Simulation summary

The removal of one surface atom as TiI4(g) on rearranged form of bare C54-TiSi2(001), after adsorbing 11.5 I per nm² (1.57 nm² cell) was studied in rev-vdW-DF2//r²SCAN+rVV10 (remark: not checked against measurements; a rebuilt layer, which a real surface needn't reach; an upper bound), where its energy cost of removal at the easiest site found, with any ligands abstracted from the surface equals 0.47 eV.
Within r²SCAN+rVV10, the removal of one surface atom as GeCl(g) on partially Cl-substituted Ge(111):H (one H per top Ge atom, 2.4 H nm⁻² exchanged for Cl) (cell area 1.25 nm²) (remark: not checked against measurements; an upper bound) is found to have an energy cost of removal at the easiest site found, with any ligands abstracted from the surface of 5.01 eV.
The removal of one surface atom as AsCl3(g) on clean In$_{0.5}$Ga$_{0.5}$As(110) surface after uptake of 2.7 Cl atoms/nm² (cell area 1.46 nm²) was studied in HSE06//r²SCAN+rVV10 (remark: not checked against measurements; a rebuilt layer, which a real surface needn't reach; an upper bound; the alloy is an ordered stand-in), where its energy cost of removal at the easiest site found, with any ligands abstracted from the surface equals 3.71 eV.
Within HSE06//r²SCAN+rVV10, the removal of one surface atom as SrCl2(g) on bare tetragonal SrTiO$_{3}$(001), SrO-ended, after 2.5 O per nm² were each replaced by 2 Cl (cell area 1.21 nm²) (remark: not checked against measurements; a rebuilt layer, which a real surface needn't reach; an upper bound) is found to have an energy cost of removal at the easiest site found, with any ligands abstracted from the surface of 3.13 eV.
Within HSE06//r²SCAN+rVV10, the removal of one surface atom as GaF3(g) on reconstructed fluorinated beta-Ga$_{2}$O$_{3}$(010) bearing terminal and bridging F, with 0.7 O/nm² each substituted by 2 F (cell area 1.37 nm²) (remark: not checked against measurements; a rebuilt layer, which a real surface needn't reach; an upper bound) is found to have an energy cost of removal at the easiest site found, with any ligands abstracted from the surface of 3.67 eV.
Within rev-vdW-DF2//r²SCAN+rVV10, the removal of one surface atom as TiF4(g) on (101) face of fluorinated anatase TiO$_{2}$ (terminal F: 5.2 per nm², bridging F: 5.2 per nm²) after 2.6 O per nm² were each replaced by 2 F atoms (cell area 1.16 nm²) (remark: not checked against measurements; a rebuilt layer, which a real surface needn't reach; an upper bound) is found to have an energy cost of removal at the easiest site found, with any ligands abstracted from the surface of 1.08 eV.
Within RPBE//r²SCAN+rVV10, the removal of one surface atom as Au(g) on initially bare Au(111), after adsorbing 6.9 F per nm² (0.87 nm² cell) (remark: not checked against measurements; a rebuilt layer, which a real surface needn't reach; an upper bound) is found to have an energy cost of removal at the easiest site found, with any ligands abstracted from the surface of 2.45 eV.
The removal of one surface atom as H2O(g) on rearranged form of bare monoclinic HfO2(001), after adsorbing 8.5 HBr per nm² (1.05 nm² cell) was studied in rev-vdW-DF2//r²SCAN+rVV10 (remark: not checked against measurements; a rebuilt layer, which a real surface needn't reach; an upper bound), where its energy cost of removal at the easiest site found, with any ligands abstracted from the surface equals 1.20 eV.
Within r²SCAN+rVV10, the removal of one surface atom as AlF3(g) on hydroxylated α-Al2O3(1-102), with 4.1 terminal OH and 4.1 bridging OH per nm², after adsorbing 3.3 HF per nm² (cell area 1.22 nm²) (remark: not checked against measurements; an upper bound; the starting surface has a lower form) is found to have an energy cost of removal at the easiest site found, with any ligands abstracted from the surface of 6.72 eV.
The removal of one surface atom as SiS(g) on S-adsorbed NiSi(010) (0.9 atoms/nm² on the bare surface, Pnma setting with b shortest) (cell area 1.13 nm²) was studied in RPBE//r²SCAN+rVV10 (remark: not checked against measurements; a rebuilt layer, which a real surface needn't reach; an upper bound; the starting surface has a lower form), where its energy cost of removal at the easiest site found, with any ligands abstracted from the surface equals 3.36 eV.
Within RPBE//r²SCAN+rVV10, the removal of one surface atom as Si(g) on initially bare 4H-SiC(11$\bar{2}$0) slab + 7.5 S nm⁻² (cell area 1.07 nm²) (remark: not checked against measurements; an upper bound) is found to have an energy cost of removal at the easiest site found, with any ligands abstracted from the surface of 7.30 eV.
The removal of one surface atom as GaBr(g) on initially bare GaAs(110), after adsorbing 4.4 Br per nm² (1.35 nm² cell) was studied in RPBE//r²SCAN+rVV10 (remark: not checked against measurements; a rebuilt layer, which a real surface needn't reach; an upper bound), where its energy cost of removal at the easiest site found, with any ligands abstracted from the surface equals 1.81 eV.
Within rev-vdW-DF2//r²SCAN+rVV10, the removal of one surface atom as SiH4(g) on initially bare Si0.5Ge0.5(100), with buckled dimers (p(2×2)), after adsorbing 13.1 H per nm² (1.23 nm² cell) (remark: not checked against measurements; a rebuilt layer, which a real surface needn't reach; an upper bound; one random arrangement of the alloy) is found to have an energy cost of removal at the easiest site found, with any ligands abstracted from the surface of 0.26 eV.
The removal of one surface atom as CH2(g) on diamond(111), with one H on each top C atom, after adsorbing 2.3 H per nm² (0.88 nm² cell) was studied in r²SCAN+rVV10 (remark: not checked against measurements; a rebuilt layer, which a real surface needn't reach; an upper bound), where its energy cost of removal at the easiest site found, with any ligands abstracted from the surface equals 5.50 eV.
Within HSE06//r²SCAN+rVV10, the removal of one surface atom as AlF3(g) on F/H-terminated AlN(10$\bar{1}$0) (F on every top Al, H on every top N) in which 3.2 N nm⁻² have each been exchanged for 3 F (cell area 0.93 nm²) (remark: not checked against measurements; a rebuilt layer, which a real surface needn't reach; an upper bound) is found to have an energy cost of removal at the easiest site found, with any ligands abstracted from the surface of 1.86 eV.
Within rev-vdW-DF2//r²SCAN+rVV10, the removal of one surface atom as Mo(g) on Br-covered Mo(211) at a coverage of 8.3 Br atoms/nm², starting from the clean surface (cell area 0.97 nm²) (remark: not checked against measurements; an upper bound) is found to have an energy cost of removal at the easiest site found, with any ligands abstracted from the surface of 7.62 eV.
Within RPBE//r²SCAN+rVV10, the removal of one surface atom as WI2(g) on initially bare W(110), after adsorbing 10.6 I per nm² (0.85 nm² cell) (remark: not checked against measurements; a rebuilt layer, which a real surface needn't reach; an upper bound) is found to have an energy cost of removal at the easiest site found, with any ligands abstracted from the surface of 1.89 eV.
The removal of one surface atom as GaF3(g) on GaN(10$\bar{1}$0) with one OH on each top Ga and one H on each top N, after adsorption of 6.1 HF per nm² (cell area 0.99 nm²) was studied in r²SCAN+rVV10 (remark: not checked against measurements; a rebuilt layer, which a real surface needn't reach; an upper bound), where its energy cost of removal at the easiest site found, with any ligands abstracted from the surface equals 6.41 eV.
The removal of one surface atom as MgCl2(g) on hydroxylated MgO(111), with 13.1 bridging OH per nm², after adsorbing 4.4 HCl per nm² (0.92 nm² cell) was studied in r²SCAN+rVV10 (remark: not checked against measurements; a rebuilt layer, which a real surface needn't reach; an upper bound), where its energy cost of removal at the easiest site found, with any ligands abstracted from the surface equals 4.12 eV.